Computed values

Compound, Space group, System, Functional, Remark, Result
SiSb2Te4, R-3m, R-3m order with 20% unlike pairs, r2SCAN+rVV10, -, average volume per atom 29.7 A^3/atom
YScGaN₃, Imm2, -, AM05, doubtful: it includes the strain energy of another functional's geometry, ΔE_f -1.35 eV/atom
CrTi2HfN4, Cmmm, "+1% uniaxial strain along [010], other dimensions held", PET-OMat-S (machine-learned potential), -, "strain energy per atom 1.459 meV atom⁻¹; σ (uniaxial, tension positive) 4.659 GPa"
MgGeAl₂In₂O₈, Cm, -, GGA-PBEsol, -, reciprocal of the direction-averaged inverse hole effective mass 1.659 m0
In₂Se (indium(I) selenide), Fmm2, at 4.5 GPa, GGA-PBEsol, -, electronic density of states near the Fermi level (within about 0.2 eV) 0.271 states/eV per atom; ⟨v_F⟩ 10.46 10⁵ m/s
Mg₂ZnHgSSe₃, Pm, at 1 GPa, GLLB-SC, -, calculated direct band gap 1.906 eV
C18H8N4O2, C2/m, at 2 GPa, DD-r2SCANH, -, calculated E_gap 3.57 eV
Li₃La₃Pd₂PtSi₃, Imm2, -, GGA-PBEsol, -, electron effective mass m* 0.42 m0
CoNi₁₂Au₃, P4/mmm, at the lattice parameters of CoNi₁₂Cu₃, PET-OMat-S (machine-learned potential), -, incompressibility 301 GPa
Mg4Pt2GaGe, P-6m2, -, HSE, doubtful: it includes the strain energy of another functional's geometry, ΔE_f -0.73 eV/atom
CrMnAs₂, Pmn2₁, biaxially strained by +0.5% in the (100) plane, GGA-PBEsol, -, length of lattice vector a 3.226 angstrom; b 5.590 angstrom; c lattice constant 6.141 angstrom; mass per unit volume 7.700 g/cm^3; nearest-neighbor distance averaged over all atoms 2.364 angstrom; distance from chromium to the closest atom in its first coordination shell 2.363 angstrom
Ca3Mn2CoRu3As6, F222, -, MACE-MPA-0 (machine-learned potential), -, ΔE_f -0.59 eV/atom